DFT results

Q: What does DFT-LDA give for hexagonal LiO (-1.5% (0001) biaxial strain)?
A: The mean electron effective mass is 0.92 electron masses.

Q: What does DFT (PBEsol) give for Sr2BiNbO6 (Amm2)?
A: The mean electron effective mass is 1.68 electron masses.

Task: estimate the WC result for ordered In0.2Ga0.8P (Imm2) (+4.5% strain along the [100] axis, no transverse cell relaxation).
Answer: mean electron effective mass 0.06 electron masses

Q: What does r2SCAN meta-GGA give for GaInO3 (R32) (+0.75% uniaxial strain along [0001])?
A: The mean electron effective mass is 0.21 electron masses.

Task: estimate the DFT (PBEsol) result for KLaTi2O6 (Amm2) (-1% uniaxial strain parallel to [100]) (remark: doubtful).
Answer: mean electron effective mass 0.65 electron masses

Q: What does TPSS give for ordered Mg0.5Zn0.5O (Cm) (+1.2% uniaxial strain parallel to [010])?
A: The mean electron effective mass is 0.26 electron masses.

Q: What does PBE+D3 give for La2LuAlO6 (C2/m) (+0.8% uniaxial strain parallel to [001])?
A: The mean electron effective mass is 0.86 electron masses.

Q: What does RPBE give for Ca2AlTaO6 (I4/m) (external pressure of 8 GPa)?
A: The mean electron effective mass is 1.26 electron masses.

Task: estimate the DFT-LDA result for ZrSi5N8 (I-4) (-0.75% (001) biaxial strain) (remark: doubtful).
Answer: mean electron effective mass 1.02 electron masses

Q: What does DFT (PBE) give for WSeS (P-6m2)?
A: The mean electron effective mass is 0.57 electron masses.

Task: estimate the DFT (PBEsol) result for B8 MgTe (+2% (10-10) biaxial strain, out-of-plane dimension fixed).
Answer: mean electron effective mass 0.28 electron masses

Task: estimate the rVV10 result for In4GaAlP6 (Cm) (+1.5% uniaxial strain parallel to [100]).
Answer: mean electron effective mass 0.08 electron masses

Task: estimate the TPSS result for Cd2Sn2GeO8 (C2/m).
Answer: mean electron effective mass 0.20 electron masses

Task: estimate the AM05+U result for LiZnSb (P6_3mc) (+2.4% uniaxial strain parallel to [010]).
Answer: mean electron effective mass 0.31 electron masses

Q: What does DFT (PBEsol) give for Sr2SnZrO6 (Pmm2) (at 12 GPa)?
A: The mean electron effective mass is 0.34 electron masses.

Q: What does r2SCAN meta-GGA give for α-cristobalite-like CO2?
A: The mean electron effective mass is 0.92 electron masses.